Calculated properties

| crystal | symmetry | theory | result |
|---|---|---|---|
| CuMg14AlO16 | P4/mmm | r²SCAN | average Cu Bader charge 0.63 e; average Mg Bader charge 1.74 e; average Al Bader charge 2.57 e; average O Bader charge -1.73 e |
| tellurium(IV) chloride | C2/c, no. 15 | r²SCAN+rVV10 | average Te Bader charge 1.86 e; average Cl Bader charge -0.46 e |
| Na2In3GaBr6 | C2/m, no. 12 | r²SCAN+rVV10 | average Na Bader charge 0.87 e; average In Bader charge 0.71 e; average Ga Bader charge 0.66 e; average Br Bader charge -0.76 e |
| CeNi9Si4 | I4/mcm | r²SCAN | average Ce Bader charge 1.63 e; average Ni Bader charge -0.32 e; average Si Bader charge 0.31 e |
| Ba2CuGe2Si | Fmmm, no. 69 | r²SCAN | average Ba Bader charge 1.24 e; average Cu Bader charge -0.31 e; average Ge Bader charge -0.79 e; average Si Bader charge -0.59 e |
| LiAc3Ti2O9 | P-3m1, no. 164 | r²SCAN | average Li Bader charge 0.90 e; average Ac Bader charge 2.29 e; average Ti Bader charge 2.29 e; average O Bader charge -1.37 e |
| MgRh2Sn2 | P4/mbm, no. 127 | r²SCAN | average Mg Bader charge 1.56 e; average Rh Bader charge -1.10 e; average Sn Bader charge 0.32 e |
| Cs2CuSbBr6 | Fm-3m, no. 225 | r²SCAN+rVV10 | average Cs Bader charge 0.86 e; average Cu Bader charge 0.65 e; average Sb Bader charge 1.33 e; average Br Bader charge -0.62 e |
| YPdGa4 | Cmcm, no. 63 | r²SCAN | average Y Bader charge 1.64 e; average Pd Bader charge -1.11 e; average Ga Bader charge -0.13 e |
| perovskite EuCrO3 | - | r²SCAN+U | average Eu Bader charge 2.03 e; average Cr Bader charge 1.89 e; average O Bader charge -1.30 e |
| K2ZnCr2O8·2H2O | C2/c, no. 15 | r²SCAN | average K Bader charge 0.89 e; average Zn Bader charge 1.46 e; average Cr Bader charge 2.19 e; average O Bader charge -1.01 e; average H Bader charge 0.63 e |
| LiTiSn(PO4)3 | R3c, no. 161 | r²SCAN | average Li Bader charge 0.93 e; average Ti Bader charge 2.47 e; average Sn Bader charge 2.80 e; average P Bader charge 3.92 e; average O Bader charge -1.50 e |